r²SCAN+rVV10 gives Pb2SnSSe2 [Immm] a formation enthalpy of -0.62 eV atom⁻¹.
DFT (PBEsol) predicts that TaSbV2O10 [P4] (+1.6% biaxial strain in the (001) plane, other dimensions held) has a mean nearest-neighbour (NN) spacing of 1.767 Å, a d_min(O–first shell) of 1.711 Å and a maximum distance from O to its first-shell neighbors of 2.064 Å.
DFT (PBE) predicts that TiMo [Cmmm] has a mean density of states in a window of roughly ±0.2 eV centred on EF of 1.223 states/eV per atom and an average electron speed at the Fermi level of 4.378 10⁵ m/s.
DFT (PBEsol) predicts that In2GeSnO7 [Cm] has a formation enthalpy of -1.64 eV atom⁻¹.